Calculated properties

Formula; Space group; Case; Theory; Remark; Result
AlCo2Zr; Fm-3m; (110)-oriented surface, 4.2 Å film; HSE12s; -; maximum local spin moment 1.845 Bohr magnetons
Ti2MgCaO6; R3; Ag dopant on a Mg site (AgMg), 1 in 4; PET-OMat-S (machine-learned potential); -; substitution energy 5.8 eV
Nb6CN5; P-6m2; P dopant on a N site (PN) (site 2 of 3), 1 in 20; r2SCAN; -; substitution energy 2.9 eV
NiAg2Cu5; Pmmm; Pt substituting for Cu (next to 2 Ag and 10 Cu), 1 in 20; r2SCAN; -; DOS near E_F (about ±0.4 eV) 0.412 states/eV per atom
Ge3Sb2SeTe5; Cm; neutral Te vacancy (VTe) (site 5 of 5), 33-atom cell, from the pure elements; r2SCAN-L; doubtful: it includes the strain energy of another functional's geometry; ΔE_f 2.0 eV
AgPtRu2; Cm; neutral Pt-on-Ag antisite defect (PtAg), 36-atom cell; HISS; -; DOS near E_F (about ±0.4 eV) 0.622 states/eV per atom
Pd4P; I41/a; -; r2SCAN; -; heat of formation -0.4 eV per atom
wolframite-type TaGaO4; -; Ag dopant on a Ta site (AgTa), 1 in 8; HSE06; doubtful: it includes the strain energy of another functional's geometry; substitution energy 14.3 eV
NiPdCo2; P-6m2; (11-20)-oriented surface, 5.1 Å film; PBEsol; -; "DOS near E_F (about ±0.2 eV) 1.373 states/eV per atom; DOS spin polarization near E_F -78.88 %; maximum local spin moment 1.988 Bohr magnetons"
α-PbO2-type SnO2; -; -; r2SCAN; doubtful; harmonic mean of the directional hole effective masses 2.242 m₀
Ni3Sr2; -; thin film exposing the (100) face, about 8 Å thick, with Eu for the outermost Sr; r2SCAN; -; total magnetic moment per atom 1.6 μ_B/atom
ordered Ga0.375Al0.625P0.875As0.125; R3m; neutral Ga self-interstitial (Ga_i), 48-atom cell, from the pure elements; r2SCAN+D4; doubtful: it includes the strain energy of another functional's geometry; ΔE_f 3.7 eV